Calculated properties

LAK predicts that Al2YLaO6 (R32, no. 155) has an average electron effective mass of 1.23 mₑ.